o-hafnia in Pca2_1, orthorhombic, Sr atom occupying a Hf lattice site paired with an Y atom occupying a Hf lattice site, charge 0, spin 1/2, about C1 symmetry, nucleus: Hf with 7 O at 2.06 to 2.20 Å, 2.12 Å from the atom with the most spin / DFT-HSE06 (remark: a lower, rearranged state exists; the electron may be partly the host's own) / net spin on the atom (in its Voronoi cell) -0.018 electrons / net s spin on the atom (in its PAW sphere) -0.001 electrons / net p spin on the atom (in its PAW sphere) -0.001 electrons / net d spin on the atom (in its PAW sphere) -0.019 electrons
4H-SiC in P63mc, As on Si's site next to Sc on Si's site, 4H polytype, charge +1, spin 1/2, on the hexagonal site of Si and the quasi-cubic site of Si, about Cs symmetry, nucleus: Si with 4 C at 1.86 to 1.90 Å, 1.88 Å from the atom with the most spin / PBEsol on HSE06 geometries / net spin on the atom (in its Voronoi cell) 0.009 electrons